When Cmcm TiSi2(010) on P43212 ZnP2(001) is calculated with r2SCAN+rVV10 with HSE06 band edges (remark: this method failed a lab check: a barrier's change between two metals on one substrate), the ΦBn is 1.08 eV and the ΦBp is 1.04 eV.